Calculated properties

Within DFT (r2SCAN), BrLiO2Po (space group #11) is found to have a mean atomic volume of 18.7 A^3/atom.
CaGe6Mn4 (space group #121) was studied in DFT (r2SCAN) (remark: doubtful), where its mean atomic volume equals 16.8 A^3/atom.
ordered In0.5Al0.5P0.25As0.75 (space group #156) was studied in DFT (r2SCAN), where its mean atomic volume equals 24.9 A^3/atom.
ordered MgAs0.5P3.5 (space group #1) was studied in DFT (r2SCAN), where its mean atomic volume equals 20.1 A^3/atom.
AgAuBInSe4 (space group #82) was studied in PET-OMat-S (machine-learned potential), where its mean atomic volume equals 24.0 A^3/atom.
Within DFT (r2SCAN), Co2PtNiCu4 (space group P3m1) is found to have a mean atomic volume of 12.0 A^3/atom.
Within DFT-PBEsol, Ga5P3As2 (space group Imm2) is found to have a mean atomic volume of 21.1 A^3/atom.
Ga2In3N6Sc (space group #1) was studied in DFT-PBEsol (remark: doubtful: it relaxed to a cell whose proportions differ from the given one's by over 8%), where its mean atomic volume equals 13.8 A^3/atom.
In3Pt2Sr (space group #63) was studied in DFT (r2SCAN), where its mean atomic volume equals 22.6 A^3/atom.
Within SevenNet-l3i5 (machine-learned potential), Rh2ZnIn2 (space group P4/mbm) is found to have a mean atomic volume of 17.8 A^3/atom.
Within DFT (LDA), Ti2SnS4Te2 (space group Cm) is found to have a mean atomic volume of 22.6 A^3/atom.
Within EAM (force field), CoNi2Pt2 (space group C2) is found to have a mean atomic volume of 12.3 A^3/atom.
MgHfZr3N5 (space group Cm) was studied in DFT (r2SCAN), where its mean atomic volume equals 11.6 A^3/atom.
Cr3Se8Te (space group #164) was studied in rev-vdW-DF2, where its mean atomic volume equals 21.7 A^3/atom.
H2KNiO5P (space group #31) was studied in SevenNet-l3i5 (machine-learned potential), where its mean atomic volume equals 11.2 A^3/atom.
GeOs (space group #198) was studied in DFT (r2SCAN), where its mean atomic volume equals 14.8 A^3/atom.